Computed values

formula; space group; system; theory; remark; result
wurtzite BeO; P6_3mc; -; TPSS; doubtful: it includes the strain energy of another functional's geometry; relative energy vs. the P42/mnm polymorph -19.61 meV atom⁻¹
monoclinic Ba2LaO6Ta; C2/m; +0.5% [100] uniaxial strain; DFT (PBEsol); -; "energy relative to the unstrained structure 0.152 meV atom⁻¹; uniaxial stress (tension positive) 0.769 GPa"